Computed values

Task: estimate the r²SCAN on HSE06 geometries result for a Mo(i) center in monoclinic HfO2 (space group P2_1/c, #14) (q = +1, S = 1/2, approximately C1 symmetry).
Answer: total hafnium spin population 0.03 electrons, total molybdenum spin population 0.78 electrons and total oxygen spin population 0.19 electrons